Computed values

wurtzite ZnO [P63mc], Ga on Zn's site, charge +1, no free-carrier scattering, 1e20 defects/cm³, averaged over directions by PBEsol (partly with r²SCAN force constants) + T-matrix and Boltzmann transport (remark: the same calculation in r2SCAN missed its lab check on dopants that give free carriers) → lattice thermal conductivity κ<sub>L</sub> at 300 K in the mass-only approximation for defect scattering 46.3 W m-1 K-1
bare Si0.5Ge0.5(100), with buckled dimers (p(2×2)), GeH4 adsorbed, 1.22 nm² cell, gas at 10 Pa by transition-state theory on optB88-vdW//r²SCAN+rVV10 (remark: not checked against measurements; one random arrangement of the alloy) → log10 θ<sub>eq</sub> of the intact molecule at 250 °C, neglecting reactions -7.1
carbon-doped GaAs (F-43m) with a dopant concentration of 3.4×10²⁰ atoms/cm³ (1.56% of the gallium replaced), periodic dopants in charge state q = 0, undoped lattice parameters from r2SCAN, w/o SOC by r²SCAN (remark: not checked against measurements; its carriers are neither clearly free nor bound; the conduction band edge is ill-defined) → energy shift on doping of the lowest component of the split conduction band minimum -0.587 eV, spectral weight of the lowest level of the split conduction band edge 29 %, ΔE of the second-lowest split CBM level (doped minus undoped) 0.135 eV, spectral weight carried by the second-lowest level arising from the conduction-band-edge splitting 66 %
reaction MoBr* + H* → Mo* + HBr* on Mo(111) by harmonic transition-state theory on optB88-vdW//rev-vdW-DF2 (remark: the same calculation in rev-vdW-DF2 missed its lab check on barriers; probably too high; no saddle, and the path may rise further) → log₁₀(k<sub>1</sub>/s⁻¹), forward step, per site with θ = 1 for each adsorbed reactant, T = 200 °C -13.3, log₁₀(k<sub>1</sub>/s⁻¹), forward step, per site with θ = 1 for each adsorbed reactant, T = 300 °C -8.5, log₁₀(k<sub>1</sub>/s⁻¹), forward step, per site with θ = 1 for each adsorbed reactant, T = 400 °C -5.0